Calculated properties

r2SCAN gives Hf3V8W (space group P3m1, no. 156) a free-carrier plasma frequency of 2.41 eV, a root-mean-square Fermi velocity of 1.48 ×10⁵ m/s, a λ × ρ0 of 13.8 ×10⁻¹⁶ Ω m², a minimum plasma frequency of 2.21 eV, a plasma frequency along the direction where it is highest of 2.50 eV and a best-axis ρλ of 12.8 ×10⁻¹⁶ Ω m².

r2SCAN predicts that Y3NbFe8 (space group R3m, no. 160) has a free-carrier plasma frequency of 2.33 eV, a root-mean-square Fermi velocity of 3.41 ×10⁵ m/s, a λ × ρ0 of 34.3 ×10⁻¹⁶ Ω m², a minimum plasma frequency of 2.24 eV, a plasma frequency along the direction where it is highest of 2.37 eV and a best-axis ρλ of 32.7 ×10⁻¹⁶ Ω m².

r2SCAN predicts that AgIn12Ga6 (space group R-3, no. 148) has a free-carrier plasma frequency of 4.94 eV, a root-mean-square Fermi velocity of 7.59 ×10⁵ m/s, a λ × ρ0 of 16.4 ×10⁻¹⁶ Ω m², a minimum plasma frequency of 4.80 eV, a plasma frequency along the direction where it is highest of 5.20 eV and a best-axis ρλ of 14.9 ×10⁻¹⁶ Ω m².

r2SCAN gives CaLa4Zn5 (space group P4/mmm, no. 123) a free-carrier plasma frequency of 3.65 eV, a root-mean-square Fermi velocity of 4.13 ×10⁵ m/s, a λ × ρ0 of 17.7 ×10⁻¹⁶ Ω m², a minimum plasma frequency of 3.23 eV, a plasma frequency along the direction where it is highest of 3.84 eV and a best-axis ρλ of 15.5 ×10⁻¹⁶ Ω m².

r2SCAN predicts that Cr3FeNi12 (space group P4/mmm, no. 123) has a free-carrier plasma frequency of 3.50 eV, a root-mean-square Fermi velocity of 2.17 ×10⁵ m/s, a λ × ρ0 of 10.5 ×10⁻¹⁶ Ω m², a minimum plasma frequency of 3.09 eV, a plasma frequency along the direction where it is highest of 3.69 eV and a best-axis ρλ of 9.25 ×10⁻¹⁶ Ω m².

r2SCAN predicts that Sc3Zr3RhTe2 (space group P-62m, no. 189) has a free-carrier plasma frequency of 2.72 eV, a root-mean-square Fermi velocity of 2.74 ×10⁵ m/s, a λ × ρ0 of 21.7 ×10⁻¹⁶ Ω m², a minimum plasma frequency of 1.24 eV, a plasma frequency along the direction where it is highest of 4.36 eV and a best-axis ρλ of 9.10 ×10⁻¹⁶ Ω m².

r2SCAN gives Hf2Ti2N3 (space group C2/m, no. 12) a free-carrier plasma frequency of 3.72 eV, a root-mean-square Fermi velocity of 3.85 ×10⁵ m/s, a λ × ρ0 of 14.8 ×10⁻¹⁶ Ω m², a minimum plasma frequency of 3.24 eV, a plasma frequency along the direction where it is highest of 4.17 eV and a best-axis ρλ of 11.4 ×10⁻¹⁶ Ω m².

r2SCAN gives La2Ni9Ga (space group Cmmm, no. 65) a free-carrier plasma frequency of 3.08 eV, a root-mean-square Fermi velocity of 2.73 ×10⁵ m/s, a λ × ρ0 of 15.7 ×10⁻¹⁶ Ω m², a minimum plasma frequency of 2.98 eV, a plasma frequency along the direction where it is highest of 3.26 eV and a best-axis ρλ of 14.8 ×10⁻¹⁶ Ω m².

r2SCAN gives La2Pd2Sb (space group P4/mbm, no. 127) a free-carrier plasma frequency of 3.16 eV, a root-mean-square Fermi velocity of 3.79 ×10⁵ m/s, a λ × ρ0 of 19.9 ×10⁻¹⁶ Ω m², a minimum plasma frequency of 2.63 eV, a plasma frequency along the direction where it is highest of 3.39 eV and a best-axis ρλ of 16.4 ×10⁻¹⁶ Ω m².

r2SCAN predicts that FeSbTe (space group P2_1/c, no. 14) has a free-carrier plasma frequency of 1.10 eV, a root-mean-square Fermi velocity of 2.88 ×10⁵ m/s, a λ × ρ0 of 130 ×10⁻¹⁶ Ω m², a minimum plasma frequency of 0.96 eV, a plasma frequency along the direction where it is highest of 1.26 eV and a best-axis ρλ of 112 ×10⁻¹⁶ Ω m².

r2SCAN predicts that Y2ScZn6 (space group P6/mmm, no. 191) has a free-carrier plasma frequency of 5.08 eV, a root-mean-square Fermi velocity of 5.92 ×10⁵ m/s, a λ × ρ0 of 12.0 ×10⁻¹⁶ Ω m², a minimum plasma frequency of 4.33 eV, a plasma frequency along the direction where it is highest of 6.32 eV and a best-axis ρλ of 7.48 ×10⁻¹⁶ Ω m².

r2SCAN gives YRu4As12 (space group Im-3, no. 204) a free-carrier plasma frequency of 1.61 eV, a root-mean-square Fermi velocity of 1.92 ×10⁵ m/s and a λ × ρ0 of 43.0 ×10⁻¹⁶ Ω m².